Computed values

compound, space group, case, functional, remark, overall ΔE per removed atom [eV]
bulk solid LaF3, P-3c1, "etch reaction LaF3(s) + 3 H(Me2amd)(g) → La(Me2amd)3(g) + 3 HF(g) (Me2amd = N,N'-dimethylacetamidinate)", r2SCAN+rVV10, -, 6.36
bare (010) face of beta-phase Ga2O3, -, "reaction Ga* + 3 H(Me2amd)(g) → Ga vacancy holding 3 H + Ga(Me2amd)3(g) (Me2amd = N,N'-dimethylacetamidinate) at a top Ga atom (originally bonded to 3 O), cell area 1.37 nm²", ωB97M-V//r2SCAN+rVV10, "r2SCAN+rVV10 missed its lab check on which materials etch; the surface is metastable, as it has a lower form", -2.59
(01-12) face of α-AlF3 after addition of one AlF3 formula unit, -, "reaction Al* + 3 F* + 3 Sn(acac)2(g) → Al(acac)3(g) + 3 SnF(acac)(g) at the added Al atom (originally bonded to 5 F), cell area 1.92 nm²", RPBE//r2SCAN+rVV10, r2SCAN+rVV10 missed its lab check on which materials etch, -0.09
fluorinated wurtzite ZnO(10-10) with 11.9 F/nm², -, "reaction Zn* + 2 F* + CH3SH(g) → Zn vacancy + ZnF(SCH3)(g) + HF(g) at a top Zn atom (originally bonded to 4 F and 1 O), cell area 1.34 nm²", r2SCAN+rVV10, "this method missed its lab check on which materials etch; the surface is metastable, as it has a lower form", 2.48
β-ZrF4(100) with one added ZrF4 unit, -, "reaction Zr* + 4 F* + 2 PMe3(g) → ZrF4(PMe3)2(g) at the added Zr atom (originally bonded to 6 F), cell area 1.54 nm²", RPBE//r2SCAN+rVV10, not checked against measurements, -0.86
amorphous HfO2 with an unpassivated surface, -, "reaction Hf* + 4 Hhfac(g) → Hf vacancy holding 4 H + Hf(hfac)4(g) at a top Hf atom (originally bonded to 5 O), cell area 1.19 nm²", HSE06-D3(BJ)//r2SCAN+rVV10, r2SCAN+rVV10 missed its lab check on which materials etch; one patch of a glass that a learned potential made, -4.13
NiF2 (110), -, "reaction Ni* + 2 F* + 2 CH4(g) → Ni vacancy + Ni(CH3)2(g) + 2 HF(g) at a top Ni atom (originally bonded to 5 F), cell area 1.20 nm²", RPBE//r2SCAN+rVV10, r2SCAN+rVV10 missed its lab check on which materials etch; another spin state is close in energy, 4.70
amorphous HfF4 (a-HfF4), -, "reaction Hf* + 4 F* + 2 Hacac(g) → Hf vacancy + HfF2(acac)2(g) + 2 HF(g) at a top Hf atom (originally bonded to 6 F), cell area 1.39 nm²", RPBE//r2SCAN+rVV10, r2SCAN+rVV10 missed its lab check on which materials etch; one site of one small amorphous model, 0.89
β-ZrF4(100) with one added ZrF4 unit, -, "reaction Zr* + 4 F* + CH3OH(g) → ZrF3(OCH3)(g) + HF(g) at the added Zr atom (originally bonded to 6 F), cell area 1.54 nm²", RPBE//r2SCAN+rVV10, r2SCAN+rVV10 missed its lab check on which materials etch, 0.21
bulk In2O3, Ia-3, etch reaction 1/2 In2O3(s) + 3 iPrOH(g) → In(OiPr)3(g) + 1.5 H2O(g), RPBE//r2SCAN+rVV10, only r2SCAN+rVV10 has a lab check's verdict, 1.64
"fluorinated α-Al2O3(0001), with 10.2 F per nm²", -, "reaction Al* + 3 F* + HCOOH(g) → Al vacancy + AlF2(HCOO)(g) + HF(g) at a top Al atom (originally bonded to 3 F and 3 O), in a rebuilt form of the surface, 1.37 nm² cell", r2SCAN+rVV10, "this method missed its lab check on which materials etch; the starting site has a lower form; the surface has many rebuilt forms, and lower ones may exist", 4.37
bulk InF3, R-3c, etch reaction InF3(s) + 3 HCl(g) → InCl3(g) + 3 HF(g), ωB97M-V//r2SCAN+rVV10, only r2SCAN+rVV10 has a lab check's verdict, 1.59
LaCl3(10-10), -, "reaction La* + 3 Cl* + pyridine(g) → La vacancy + LaCl3(py)(g) (py = pyridine) at a top La atom (originally bonded to 8 Cl), 1.96 nm² cell", HSE06-D3(BJ)//r2SCAN+rVV10, not checked against measurements, 3.69
bulk solid MgCl2, R-3m, etch reaction MgCl2(s) + 2 HNMe2(g) → Mg(NMe2)2(g) + 2 HCl(g), RPBE//r2SCAN+rVV10, only r2SCAN+rVV10 has a lab check's verdict, 4.75
bare r-TiO2(110) (r = rutile), -, "reaction Ti* + 4 CH3COOH(g) → Ti vacancy holding 4 H + Ti(CH3COO)4(g) at a top Ti atom (originally bonded to 5 O), cell area 1.15 nm²", HSE06-D3(BJ)//r2SCAN+rVV10, r2SCAN+rVV10 missed its lab check on which materials etch; sensitive to the slab's thickness, -0.81
bulk MgF2, P42/mnm, "etch reaction MgF2(s) + DME(g) → MgF2(DME)(g) (DME = 1,2-dimethoxyethane)", r2SCAN+rVV10, -, 2.55
bulk solid ScF3, Pm-3m, etch reaction ScF3(s) + 2 pyridine(g) → ScF3(py)2(g) (py = pyridine), RPBE//r2SCAN+rVV10, only r2SCAN+rVV10 has a lab check's verdict, 0.61
(10-14) CoCl2 with one additional CoCl2 unit, -, "reaction Co* + 2 Cl* + CH4(g) → CoCl(CH3)(g) + HCl(g) at the added Co atom (originally bonded to 4 Cl), cell area 1.49 nm²", rev-vdW-DF2//r2SCAN+rVV10, r2SCAN+rVV10 missed its lab check on which materials etch; its electronic state is in doubt, 3.15
SrF2(111), -, "reaction Sr* + 2 F* + Hacnac(g) → Sr vacancy + SrF(acnac)(g) + HF(g) (acnac = 4-iminopent-2-en-2-olate) at a top Sr atom (originally bonded to 7 F), 1.29 nm² cell", r2SCAN+rVV10, this method missed its lab check on which materials etch, 6.75
bulk solid La2O3, P-3m1, etch reaction 1/2 La2O3(s) + 3 CH3OH(g) → La(OCH3)3(g) + 1.5 H2O(g), HSE06-D3(BJ)//r2SCAN+rVV10, only r2SCAN+rVV10 has a lab check's verdict, 2.51
bulk solid MgO, Fm-3m, etch reaction MgO(s) + 2 CH3OH(g) → Mg(OCH3)2(g) + H2O(g), RPBE//r2SCAN+rVV10, only r2SCAN+rVV10 has a lab check's verdict, 2.37
fluorinated (-111)-oriented slab of monoclinic ZrO2 with 18.0 × 10¹⁴ fluorine atoms per cm², -, "reaction Zr* + 4 F* + 3 SiH4(g) → Zr vacancy + ZrH3F(g) + 3 SiH3F(g) at a top Zr atom (originally bonded to already come out onto the surface, 6.4 Å from its site, and has 6 F), on a reconstructed surface, cell area 1.33 nm²", RPBE//r2SCAN+rVV10, "r2SCAN+rVV10 missed its lab check on which materials etch; the surface has many rebuilt forms, and lower ones may exist; the surface is metastable, as it has a lower form", 4.66